First-principles data

* hexagonal Ni3Pt3GeSi2 (P-62m, no. 189), (11-21)-oriented surface, spin-paired calculation: r²SCAN γ_surf 1.49 J/m2
* GaAs (P31m), (10-10) surface: r²SCAN+rVV10 γ_surf 0.76 J/m2 [experimental value: GaAs (F-43m): surface energy 0.87 J/m² ((110) face, fracture energy, fracture experiments)]
* tetragonal Mg3Cd3Te2Se4 (P-4m2, no. 115), (2 0 1)-oriented surface: r²SCAN+rVV10 γ_surf 0.55 J/m2
* tetragonal CuHg2BS4 (I-4, no. 82), (1 0 0)-oriented surface: r²SCAN γ_surf 0.30 J/m2
* orthorhombic GeV2O5 (Cmcm, no. 63), (1 1 0)-oriented surface: r²SCAN γ_surf 0.93 J/m2
* trigonal Zr16Al4C13S7 (P3m1, no. 156), (0001)-oriented surface: r²SCAN γ_surf 0.14 J/m2
* Hf3IrPtCuInSnSb (P3m1), (0001) surface: r²SCAN γ_surf 1.58 J/m2
* LaCu3Se3 (Pnma), (110) surface: r²SCAN+rVV10 γ_surf 0.67 J/m2
* rhombohedral Ag4TiGe3Te8 (R-3m, no. 166), (02-21)-oriented surface: r²SCAN γ_surf 0.29 J/m2
* triclinic Ag15MgCd8AlGe7Se32 (P1, no. 1), (0 1 -1)-oriented surface: r²SCAN γ_surf 0.35 J/m2
* monoclinic GdDy3Ni4 (Pm, no. 6), (2 0 1)-oriented surface: r²SCAN γ_surf 1.25 J/m2
* triclinic Ca15Ti15Tc2O48 (P1, no. 1), (0 1 1)-oriented surface: r²SCAN γ_surf 1.30 J/m2
* perovskite GdTiO3, (1 2 1)-oriented surface: r²SCAN γ_surf 1.36 J/m2
* Sc2ON (R-3m), (10-14) surface: r²SCAN γ_surf 1.39 J/m2
* orthorhombic trizinc diborate (Pnnm, no. 58), (1 2 1)-oriented surface: r²SCAN γ_surf 0.81 J/m2
* triclinic Be8Ge8BiP15 (P1, no. 1), (0 0 1)-oriented surface: r²SCAN (remark: may be polar) γ_surf 0.98 J/m2
* ZnBe2O3 (I-4m2), (100) surface: r²SCAN γ_surf 1.29 J/m2
* tetragonal CuPb2Sn (I4/mcm, no. 140), (0 0 1)-oriented surface: r²SCAN γ_surf 0.24 J/m2
* monoclinic HfMo7 (C2/m, no. 12), (2 2 -1)-oriented surface: r²SCAN γ_surf 3.14 J/m2
* trigonal Co2Al2Ge (P-3m1, no. 164), (01-11)-oriented surface, spin-paired calculation: r²SCAN γ_surf 1.71 J/m2
* trigonal Ba2SrMgTa2O9 (P3m1, no. 156), (11-21)-oriented surface: r²SCAN γ_surf 1.24 J/m2
* olivine-type CaYGaO4, (3 0 1)-oriented surface: r²SCAN γ_surf 1.16 J/m2
* monoclinic Zr8Ni9Si7 (Cm, no. 8), (1 1 -1)-oriented surface, spin-paired calculation: r²SCAN γ_surf 2.14 J/m2
* monoclinic RbCu2TaS4 (C2/m, no. 12), (1 1 -2)-oriented surface: r²SCAN γ_surf 0.25 J/m2